Formula	Symmetry	Case	Method	Remark	Result
Si(001)-(2×1):H surface, apart from the reacting sites	-	reaction Cl* + H* → HCl(g) (recombinative desorption) at neighbouring atoms of two dimers in one row (Si-Cl and C-H), 2.36 nm² slab cell	transition-state theory on RPBE//r2SCAN+rVV10	r2SCAN+rVV10 missed its lab check on barriers; a higher saddle may lie on the way; a lower path may exist; other bonds change too; the products lie above the transition state; the saddle may be that of another motion; the surface rearranged as it relaxed	log10(k/s⁻¹) at 400 °C -8.8; log10(k/s⁻¹) at 600 °C -3.2; log10(k/s⁻¹) at 800 °C 0.2; log10(k/s⁻¹) at 1000 °C 2.6
free-standing (001) slab of tetragonal (P42/nmc) HfO₂ with 6 cation layers	-	1 oxygen per 25 Å² of each face exchanged for 2 fluorine apiece, indices for lattice parameters 3.6, 3.6 and 5.2 Å	r2SCAN+rVV10	not checked against measurements; the film left that phase as it relaxed, and what it became depends on the search	interlayer spacing between cation layers 1 and 2 (numbered from the surface, averaged over both faces) 2.615 angstrom; interlayer spacing between cation layers 2 and 3 (numbered from the surface, averaged over both faces) 2.614 angstrom; interlayer spacing between cation layers 3 and 4 (numbered from the surface, averaged over both faces) 2.612 angstrom
the gas-phase reaction Mo2O4Cl4 → 2 MoO2Cl2	-	-	ωB97M(2)//PBE0-D3(BJ)	not checked against measurements	ΔH_d at 298 K (dissociation) 24.7 kJ mol⁻¹
O/Al(110) with 26.7 O atoms nm⁻² adsorbed on the originally clean surface	-	reaction 1/2 O2(g) → O(surface), lateral cell area of 0.90 nm²	RPBE//r2SCAN+rVV10	r2SCAN+rVV10 missed its lab check; a rebuilt layer, which a real surface needn't reach	ΔE_r averaged over coverage from 0 to this value -4.42 eV; coverage-averaged reaction energy, 17.8 nm⁻² → this coverage -4.62 eV
Ti₆Ge₅	Ibam	r²SCAN geometry, c < a < b setting	r2SCAN + SOC	-	Fermi velocity averaged over the Fermi surface 1.85 ×10⁵ m/s
low-density a-InGaZnO₄ (ρ = 4.75 g/cm³)	-	Ga atom (bonded to 4 O; 3.93 Å from the defect) at an O vacancy holding two H (charge 0; as two H on metals; the missing O was bonded to 1 In, 1 Ga and 1 Zn; nearest metals Ga at 2.0 Å, Zn at 2.2 Å, In at 2.2 Å, Ga at 3.0 Å and Zn at 3.7 Å)	LAK on r2SCAN geometries	such values missed their lab check; a learned potential made the glass	NQCC C_Q for Ga-71 27.3 MHz
•Si≡(Ge,O,Si) dangling bond near the interface of the HfO₂/SiO₂/Si₀.₇₅Ge₀.₂₅(001) stack with the Si₀.₇₅Ge₀.₂₅ strained to Si	-	0.6 Å into the Si0.75Ge0.25 from interface 1, the upper (001) face of Si0.75Ge0.25 against SiO2, total charge 0, reaction: Si-H + HCl → Si-Cl + H2	RPBE	one path at one site in one model; an end point may not be fully relaxed; not checked against measurements	initial state (IS) energy with the noninteracting neutral passivated defect and HCl gas molecule as the reference -0.09 eV; transition-state energy E_TS referenced to the isolated neutral passivated dangling bond and HCl(g) 2.73 eV; ΔE of the final state (reference: passivated site alone at q = 0 and free HCl) 0.62 eV; asymptotic reaction energy (separated reactants to separated products) 0.07 eV
a-InGaZnO (In:Ga:Zn = 1:2:1)	-	In atom (bonded to 5 O; 2.60 Å from the defect) at interstitial H (charge -1; as H on metal; nearest metals In at 1.8 Å, In at 2.6 Å, In at 3.2 Å, In at 3.4 Å and Ga at 3.4 Å)	r²SCAN	not checked against measurements; a learned potential made the glass; usually not the lowest form at this charge; without the cell's charged background, about 0.2 eV higher per unit of positive charge; with the core hole its sign may differ	In 1s XPS binding energy shift (initial-state approximation) referenced to the mean of all In sites in the defect-free film 0.11 eV; initial-state ΔBE(In 1s) vs. the same atom without the defect 0.28 eV
Si(111), with one Cl on each top Si atom	-	etch step (*Si)3SiCl + HCl(g) → (*Si)2SiCl2 + *SiH (HCl breaking the Si-Si back bond), 1.15 nm² cell	r2SCAN+rVV10	this method missed its lab check on barriers; other bonds change too	intrinsic barrier from the adsorbed state 2.94 eV; energy of the transition state relative to the isolated reactants 2.78 eV; reverse barrier 1.67 eV; largest cumulative energy rise between any state and a later one on the reaction pathway 2.94 eV
SiH3(NMe2) adsorbed on bare anatase TiO2(101)	-	coverage 0.86 per nm², intact	r2SCAN+rVV10	-	minimum N-Ti distance between adsorbate N and surface Ti 2.36 angstrom; largest adsorption-induced change in Si-N bond length 0.071 angstrom; largest adsorption-induced change in C-N bond length 0.035 angstrom; largest adsorption-induced change in Si-H bond length -0.012 angstrom
Al(C2H5)Cl2 adsorbed on Al-terminated θ-CuAl2(001)	-	-	optB88-vdW//rev-vdW-DF2	the same calculation in rev-vdW-DF2 missed its lab check on binding energies	free energy of adsorption with harmonic vibrational contributions at 200 °C and 10 Pa -0.43 eV; free energy of adsorption with harmonic vibrational contributions at 300 °C and 10 Pa -0.16 eV; free energy of adsorption with harmonic vibrational contributions at 400 °C and 10 Pa 0.11 eV
bare bixbyite In2O3(111)	-	reaction InCl3* + THF(g) → InCl3(THF)* at a top In atom (originally bonded to 5 O), 1.78 nm² cell	rev-vdW-DF2//r2SCAN+rVV10	not checked against measurements; a state may be metastable; the last uptake includes an O atom's return to its site	ΔE_rxn for the ligand-uptake step -0.84 eV
α-quartz silicon(IV) oxide	P3₂21	B_Si–Vac_O center, total magnetic moment 0 μB for q = +1 and 1 μB for q = 0, metastable configuration at q = 0	HISS	one vibration describes it poorly; from an extrapolated curve; such values missed their lab check	Huang–Rhys factor S for relaxation in charge state 0 from the geometry of charge state +1 210
WCl₅ adsorbed on the clean W(110) surface	-	intact molecule, surface coverage 0.88 nm^-2	vdW-DF2	the same calculation in r2SCAN+rVV10 missed its lab check; at best metastable, as a reacted form is lower in r2SCAN+rVV10	adsorbate binding energy E_b (more negative = stronger binding) -3.69 eV
gas-phase dissociative ionization e⁻ + Ru(allyl)Cl(CO)2 → Ru(allyl)Cl(CO) + CO⁺ + 2 e⁻	-	-	ωB97M-V//ωB97X-D3(BJ)	not checked against measurements	thermodynamic energy threshold E_thr at 0 K 15.30 eV
SiHI₂ adsorbed on tetragonal MoSi₂(110) with mixed Mo/Si termination	-	-	r2SCAN+rVV10//rev-vdW-DF2	the same calculation in rev-vdW-DF2 missed its lab check; some starts fell apart, so it may be short-lived	formation energy E_f with respect to gaseous HI, SiH₄ and H₂ -3.90 eV
clean TiN(100)	-	F atom (bonded to B) of intact adsorbed BF3, adsorption density 0.86 nm⁻²	PBEsol ΔSCF on r2SCAN+rVV10 geometries	its lab check passed, but had no case like this	F 1s core-level binding energy (CLBE, Fermi-level reference, aligned to one measured peak) 686.80 eV
gaseous PtO⁺	-	quartet, cation of: platinum monoxide	PBE0-D3(BJ)//ωB97X-D3(BJ)	the doublet is spin-contaminated, so the true gap may differ much	electronic energy difference E(doublet) − E(quartet) 0.25 eV
wurtzite Al₀.₇₅Sc₀.₂₅N with Ca on 6.25% of the cation sites and compensating vacancies on 2.08% of the N sites	-	zero external stress, random alloy modelled by one Al₃₃Sc₁₂Ca₃N₄₇ SQS	r2SCAN+rVV10	-	ECN of Al 3.9; average bond length of Al 1.899 angstrom; ECN of Sc 4.0; average bond length of Sc 2.091 angstrom; ECN of Ca 3.8; average bond length of Ca 2.293 angstrom
amorphous HfO₂ on an amorphous Al₂O₃ substrate	-	Hf atom (bonded to 6 O at 1.98 to 2.65 Å and 1 Al at 2.90 Å; 1.8 Å from the defect's centre; 0.3 Å into the amorphous HfO2 from the interface) at an O vacancy (charge 0; 0.5 Å into the amorphous Al2O3 from the interface) in a stack	r2SCAN ΔSCF on HSE06 geometries	atoms' shifts narrowly missed their lab check; one small model of the interface; the frozen core made Hf's shifts 21% too large in test molecules	Hf 4f core-level shift with respect to the mean binding energy in the interior of a-HfO₂ without the defect 0.00 eV
dissociative electron attachment to gas-phase C₂H₃Cl yielding C₂H₃⁻ + Cl	-	parent molecule: chloroethylene	PBE0-D3(BJ)//ωB97X-D3(BJ)	not checked against measurements	thermodynamic energy threshold E_thr at 0 K 3.51 eV
aqueous conversion of [Al(C6H4O2)(OH)(H2O)3] (octahedral, singlet, ligand bound by 2 phenolic O) to [Al(C6H4O2)(OH)(H2O)2] (trigonal bipyramidal, singlet, ligand bound by 2 phenolic O)	-	balanced by liquid water; ligand, in any protonation state: catecholate	LC-ωPBE-D3(BJ)/SMD//B3LYP-D4 with no outer waters	not checked against measurements	change in standard Gibbs free energy at 25 °C -5.0 kJ mol⁻¹
amorphous Ga₂O₃ with one O atom replaced by N	-	on a threefold-coordinated O site with Ga neighbors at 1.86, 1.89 and 1.96 Å in the pristine host	r²SCAN	a learned potential made the glass; not checked against measurements, and a related check on crystals missed; a single hole may be bound too weakly; one site in one model	effective electron–electron correlation energy U 0.73 eV
wurtzite Al0.67Sc0.33N with Be on 8.33% of the cation sites and O on 8.33% of the anion sites	-	stress-free, one quasi-random Al28Sc16Be4N44O4 cell	r2SCAN+rVV10	this method missed its lab check	high-frequency relative permittivity ε_∞ perpendicular to c 4.83; extraordinary component of the high-frequency dielectric tensor, E ∥ c 5.12